Simulation summary

CaLaCuGa (space group F-43m), (110) surface, 5.1 Å film by r2SCAN+SOC => DOS within ~0.2 eV of EF 0.776 states/eV per atom
HgIrCl6 (space group C2), free-standing 2D crystal, 2 monolayers by rev-vdW-DF2 (remark: doubtful: the average over energy may be far from the value at the Fermi level itself, and can even change the other way) => DOS within ~0.2 eV of EF 0.871 states/eV per atom
Au2Al (space group Pnma), (001) surface, 8.9 Å film by r²SCAN (remark: doubtful) => DOS within ~0.2 eV of EF 0.379 states/eV per atom
Ru2PtNiAl4 (space group R-3m), (11-20) face, 8.4 Å thin film by HSE03 (remark: doubtful) => DOS within ~0.2 eV of EF 0.335 states/eV per atom